Simulation summary

Task: estimate the r2SCAN+rVV10 result for a free-standing (110) film of 6 cation layers cut from tetragonal (P42/nmc) Hf0.5Zr0.5O2 (indexed on a 3.6 × 3.6 × 5.2 Å cell, Hf and Zr in alternate planes, with 1 H2O taken up on each face per 26 Å² cell) (remark: not checked against measurements; it may have no barrier to the lower form; only metastable).
Answer: mean QTAIM charge of the cations in cation plane 1 from the surface (top and bottom averaged) 2.65 e, mean QTAIM charge of the cations in cation plane 2 from the surface (top and bottom averaged) 2.67 e and mean QTAIM charge of the cations in cation plane 3 from the surface (top and bottom averaged) 2.67 e

Q: What does r2SCAN+rVV10 give for an unsupported 6-cation-layer HfO2 (110) slab cleaved from the tetragonal P42/nmc phase (indexed on a 3.6 × 3.6 × 5.2 Å cell, with 3 H2O taken up on each face per 26 Å² cell) (remark: not checked against measurements)?
A: The mean QTAIM charge of the cations in cation plane 1 from the surface (top and bottom averaged) is 2.70 e, the mean QTAIM charge of the cations in cation plane 2 from the surface (top and bottom averaged) is 2.66 e and the mean QTAIM charge of the cations in cation plane 3 from the surface (top and bottom averaged) is 2.67 e.

Task: estimate the r2SCAN+rVV10 result for a vacuum-separated ZrO2 (111) slab containing 5 cation layers and constructed from the monoclinic structure (space group P21/c) (with 1 × (O added as a peroxide) on each face per 49 Å² cell) (remark: not checked against measurements).
Answer: mean QTAIM charge of the cations in cation plane 1 from the surface (top and bottom averaged) 2.64 e, mean QTAIM charge of the cations in cation plane 2 from the surface (top and bottom averaged) 2.68 e and mean QTAIM charge of the cations in cation plane 3 from the surface (top and bottom averaged) 2.67 e